Li6CoAs2 (lithium cobalt arsenide) in P-62m, hexagonal
functional: PBEsol
theoretical density: 3.222 g/cc
mean NN distance: 2.634 Å
lattice parameter a: 7.433 Å
lattice parameter c: 2.698 Å
average distance from the As site to its 11 nearest neighbors: 2.695 Å

SnCoPF in P4/mmm, tetragonal
functional: PBE
theoretical density: 5.347 g/cc
mean NN distance: 2.284 Å
lattice parameter a: 3.934 Å
lattice parameter c: 4.567 Å
average distance from the Co site to its 2 nearest neighbors: 2.284 Å

Cr3Si-type Mo3Os
functional: PBE
theoretical density: 12.81 g/cc
mean NN distance: 2.566 Å
lattice parameter a: 4.985 Å
average distance from the Mo site to its 14 nearest neighbors: 2.897 Å
experiment: density 13.1 g/cm³ (approximate), a = 4.97 Å (A15)

zinc-blende cadmium(II) sulfide in F-43m, cubic
functional: r2SCAN
theoretical density: 4.712 g/cc
mean NN distance: 2.548 Å
lattice parameter a: 5.884 Å
minimum pair distance r_min around Cd sites: 2.548 Å
experiment: density 4.82 g/cm³ (cubic), a = 5.83 Å (zincblende, 300 K)

simple cubic elemental tin
functional: PBEsol
theoretical density: 7.111 g/cc
mean NN distance: 3.027 Å
lattice parameter a: 3.027 Å
average distance from the Sn site to its 6 nearest neighbors: 3.027 Å
experiment: Sn (A5, I41/amd): density 7.3 g/cm³ (298 K)

CoPt2NiSi4 (cobalt platinum nickel silicide) in Pm, monoclinic
functional: r2SCAN
theoretical density: 9.627 g/cc
mean NN distance: 2.319 Å
lattice parameter a: 5.278 Å
b-axis length: 3.455 Å
lattice parameter c: 5.865 Å
conventional unit cell angle β: 90.51 deg

tetramanganese nitride (Mn4N) in Pm-3m, cubic
functional: PBEsol
remark: doubtful
theoretical density: 7.666 g/cc
mean NN distance: 2.003 Å
lattice parameter a: 3.700 Å
avg. 1NN shell distance (Mn site): 2.361 Å
experiment: density 6.76 g/cm³ (X-ray), a = 3.872 Å (ε, cubic perovskite type, 293 K, X-ray diffraction)

Sn4SSe2Te in Pm, monoclinic
functional: rev-vdW-DF2
theoretical density: 5.878 g/cc
mean NN distance: 2.775 Å
lattice parameter a: 4.573 Å
b-axis length: 4.215 Å
lattice parameter c: 11.61 Å
conventional unit cell angle β: 90.13 deg

PbSiC2 in I-42d
functional: PBE
theoretical density: 7.683 g/cc
mean NN distance: 2.007 Å
lattice parameter a: 4.873 Å
lattice parameter c: 9.442 Å
average distance from the Pb site to its 4 nearest neighbors: 2.307 Å

LaSc2N3 (lanthanum scandium nitride) in P-3m1, trigonal
functional: PBE
theoretical density: 5.477 g/cc
mean NN distance: 2.360 Å
lattice parameter a: 3.366 Å
lattice parameter c: 8.369 Å
average distance from the La site to its 6 nearest neighbors: 2.540 Å

TiPdGe2 (titanium palladium germanide) in Pmn2_1, orthorhombic
functional: PBEsol
theoretical density: 7.953 g/cc
mean NN distance: 2.569 Å
lattice parameter a: 4.039 Å
b-axis length: 5.908 Å
lattice parameter c: 5.242 Å
average distance from the Pd site to its 6 nearest neighbors: 2.579 Å

HfGe3O8 in Pmmm
functional: PBE
theoretical density: 6.854 g/cc
mean NN distance: 1.931 Å
lattice parameter a: 2.993 Å
b-axis length: 6.484 Å
lattice parameter c: 6.546 Å
average distance from the Hf site to its 6 nearest neighbors: 2.040 Å